First-principles data

crystal & method & remark & result \\
\hline
decomposition of surface-bound Al(CH2CHCH2) to surface-bound Al and CH2CHCH2 on Al-terminated NiAl(100) & rev-vdW-DF2 & the saddle has no imaginary mode on a rigid slab; the barrier may be too low, as DFT didn't follow the whole path & aluminum-carbon distance in the activated complex (bond being broken) 2.74 Å; Q_ads^TS (Bader, net) -0.68 e; ΔZPE‡ (forward) 0.04 eV \\
scission of surface-bound Al(C2H5)2F into surface-bound Al(C2H5)F and C2H5 on the Al/Ru termination of RuAl(110) & rev-vdW-DF2 & - & aluminum-carbon distance in the activated complex (bond being broken) 2.44 Å; absolute value of the transition-state imaginary frequency, frozen slab 107 cm-1; Q_ads^TS (Bader, net) 0.04 e; ΔZPE‡ (forward) -0.01 eV \\
reaction AlCpCl* → AlCl* + (Cp)* on Al-terminated D023-ZrAl3(110) & rev-vdW-DF2 & - & aluminum-carbon distance in the activated complex (bond being broken) 2.45 Å; absolute value of the transition-state imaginary frequency, frozen slab 12 cm-1; Q_ads^TS (Bader, net) -0.87 e; ΔZPE‡ (forward) -0.03 eV \\